{"compound": "wurtzite InSb", "system": "biaxially strained by -4.5% in the (0001) plane", "method": "PBEsol", "energy relative to the unstrained cell [meV/atom]": 43.45, "mean in-plane stress, positive in tension [GPa]": -4.685}
{"compound": "RbKAu2SeS", "space_group": "Amm2", "system": "biaxially strained by -0.5% in the (001) plane", "method": "SCAN+rVV10", "energy relative to the unstrained cell [meV/atom]": 0.182, "mean in-plane stress, positive in tension [GPa]": -0.164}
{"compound": "ordered Ta0.5Nb0.5Bi", "space_group": "Pmm2", "system": "biaxially strained by -2% in the (010) plane", "method": "r2SCAN", "energy relative to the unstrained cell [meV/atom]": 6.113, "mean in-plane stress, positive in tension [GPa]": -2.315}
{"compound": "MgSe", "space_group": "R3m", "system": "+1.6% uniaxial strain parallel to [1-100]", "method": "PET-MAD-S 1.6+D3(BJ) (machine-learned potential)", "energy relative to the unstrained cell [meV/atom]": 0.940, "uniaxial stress, positive in tension [GPa]": 0.756}
{"compound": "AgCd2AlTe4", "space_group": "I-42m", "system": "biaxially strained by +3% in the (001) plane", "method": "TM", "energy relative to the unstrained cell [meV/atom]": 5.533, "mean in-plane stress, positive in tension [GPa]": 0.919}
{"compound": "Cd3ZnO4", "space_group": "Pm", "system": "+1.8% shear strain between [001] and [010]", "method": "optB88-vdW", "energy relative to the unstrained cell [meV/atom]": 0.262, "shear stress [GPa]": 0.319}
{"compound": "WMo2STe3Se2", "space_group": "Cm", "system": "+3% biaxial strain in the (001) plane", "method": "rVV10", "energy relative to the unstrained cell [meV/atom]": 20.43, "mean in-plane stress, positive in tension [GPa]": 4.400}
{"compound": "Ga2MoWO8F2", "space_group": "P-4m2", "system": "+0.8% uniaxial strain parallel to [100]", "method": "PBEsol", "energy relative to the unstrained cell [meV/atom]": 0.468, "uniaxial stress, positive in tension [GPa]": 1.431}
{"compound": "rock-salt InAs", "space_group": "Fm-3m", "system": "biaxially strained by +1% in the (001) plane", "method": "GFN1-xTB (tight binding)", "energy relative to the unstrained cell [meV/atom]": 3.471, "mean in-plane stress, positive in tension [GPa]": 2.748}
{"compound": "In2GaAlN4", "space_group": "P-42m", "system": "biaxially strained by -3% in the (001) plane", "method": "PBEsol", "energy relative to the unstrained cell [meV/atom]": 15.76, "mean in-plane stress, positive in tension [GPa]": -6.484}
{"compound": "ordered PbS0.25Te0.75", "space_group": "C2/m", "system": "-1.5% uniaxial strain parallel to [010]", "method": "PBEsol", "energy relative to the unstrained cell [meV/atom]": 1.135, "uniaxial stress, positive in tension [GPa]": -0.769}
{"compound": "MgGeO3", "space_group": "P2_1/m", "system": "biaxially strained by +2.4% in the (001) plane", "method": "r²SCAN+D3(BJ)", "energy relative to the unstrained cell [meV/atom]": 11.15, "mean in-plane stress, positive in tension [GPa]": 6.180}
{"compound": "ordered W0.5Mo0.5S2", "space_group": "P-6m2", "system": "-3% uniaxial strain parallel to [11-20]", "method": "PET-OMAD-S+D3(BJ) (machine-learned potential)", "energy relative to the unstrained cell [meV/atom]": 11.30, "uniaxial stress, positive in tension [GPa]": -7.592}
{"compound": "SrCaY2Au4Zn4", "space_group": "C2/m", "system": "-1.2% biaxial strain in the (001) plane", "method": "r2SCAN", "energy relative to the unstrained cell [meV/atom]": 2.047, "mean in-plane stress, positive in tension [GPa]": -1.213}
{"compound": "BaCuSn3", "space_group": "I4mm", "system": "biaxially strained by +1% in the (100) plane", "method": "MACE-MPA-0 (machine-learned potential)", "energy relative to the unstrained cell [meV/atom]": 0.842, "mean in-plane stress, positive in tension [GPa]": 0.482}
{"compound": "Fe5Al4Si", "space_group": "P4/mmm", "system": "biaxially strained by +3% in the (110) plane", "method": "PET-OMat-S (machine-learned potential)", "energy relative to the unstrained cell [meV/atom]": 20.76, "mean in-plane stress, positive in tension [GPa]": 8.814}
{"compound": "ordered Ga0.75Al0.25N", "space_group": "P3m1", "system": "+2.4% biaxial strain parallel to (0001), zero out-of-plane strain", "method": "GFN1-xTB (tight binding)", "energy relative to the unstrained cell [meV/atom]": 10.31, "mean in-plane stress, positive in tension [GPa]": 5.046}
{"compound": "Cd6Te5Se", "space_group": "Cm", "system": "+2.25% biaxial strain in the (010) plane", "method": "PBEsol", "energy relative to the unstrained cell [meV/atom]": 6.716, "mean in-plane stress, positive in tension [GPa]": 1.452}
{"compound": "InAlN2", "space_group": "P3m1", "system": "+1.5% uniaxial strain along [0001]", "method": "PET-MAD-S 1.6 (machine-learned potential)", "energy relative to the unstrained cell [meV/atom]": 2.830, "uniaxial stress, positive in tension [GPa]": 4.680}
{"compound": "MgCdZn2S4", "space_group": "Cm", "system": "biaxially strained by +0.8% in the (001) plane", "method": "r²SCAN+SOC", "energy relative to the unstrained cell [meV/atom]": 0.756, "mean in-plane stress, positive in tension [GPa]": 0.697}
{"compound": "Ga2SiTe", "space_group": "I-42d", "system": "-2% uniaxial strain parallel to [001]", "method": "PBEsol+D3", "energy relative to the unstrained cell [meV/atom]": 1.958, "uniaxial stress, positive in tension [GPa]": -1.195}
{"compound": "BeHgZnS3", "space_group": "Imm2", "system": "biaxially strained by +0.75% in the (100) plane", "method": "PET-OMAD-S (machine-learned potential)", "energy relative to the unstrained cell [meV/atom]": 0.888, "mean in-plane stress, positive in tension [GPa]": 1.006}
{"compound": "HgZnSSe", "space_group": "R3m", "system": "-1% biaxial strain in the (0001) plane", "method": "PBEsol", "energy relative to the unstrained cell [meV/atom]": 1.460, "mean in-plane stress, positive in tension [GPa]": -0.990}
{"compound": "In2Al2PAs3", "space_group": "P-4m2", "system": "biaxially strained by -1% in the (110) plane", "method": "PBEsol+D4", "energy relative to the unstrained cell [meV/atom]": 1.457, "mean in-plane stress, positive in tension [GPa]": -0.974}
{"compound": "Ga2AlBP4", "space_group": "R3m", "system": "-2.25% biaxial strain in the (11-20) plane", "method": "PET-OMat-S (machine-learned potential)", "energy relative to the unstrained cell [meV/atom]": 11.88, "mean in-plane stress, positive in tension [GPa]": -4.609}
{"compound": "AuCl", "space_group": "I4_1/amd", "system": "biaxially strained by +1.5% in the (001) plane", "method": "r2SCAN", "energy relative to the unstrained cell [meV/atom]": 0.632, "mean in-plane stress, positive in tension [GPa]": 0.348}
{"compound": "rock-salt InSe", "space_group": "Fm-3m", "system": "biaxially strained by +2.25% in the (001) plane", "method": "PBEsol", "remark": "doubtful: the k-mesh, or the interpolation on it, may be too coarse", "energy relative to the unstrained cell [meV/atom]": 6.530, "mean in-plane stress, positive in tension [GPa]": 1.582}
{"compound": "half-Heusler TaFeSb", "space_group": "F-43m", "system": "+2.4% biaxial strain in the (111) plane", "method": "MS1", "energy relative to the unstrained cell [meV/atom]": 18.74, "mean in-plane stress, positive in tension [GPa]": 7.215}
{"compound": "AlN", "space_group": "Fm-3m", "system": "biaxially strained by -2.4% in the (001) plane", "method": "PET-OMat-S (machine-learned potential)", "energy relative to the unstrained cell [meV/atom]": 13.81, "mean in-plane stress, positive in tension [GPa]": -11.93}
{"compound": "α-WP2", "system": "shear strain of +5.4% between the [100] and [010] directions", "method": "PET-OMAD-S (machine-learned potential)", "energy relative to the unstrained cell [meV/atom]": 13.74, "shear stress [GPa]": 5.645}
{"compound": "NbAsP", "space_group": "C2/m", "system": "shear strain of +1.2% between the [001] and [010] directions", "method": "SevenNet-0 (machine-learned potential)", "energy relative to the unstrained cell [meV/atom]": 0.325, "shear stress [GPa]": 0.501}
{"compound": "Mg2Al2Te4Se", "space_group": "P-3m1", "system": "+1% uniaxial strain parallel to [1-100]", "method": "vdW-DF", "energy relative to the unstrained cell [meV/atom]": 0.607, "uniaxial stress, positive in tension [GPa]": 0.611}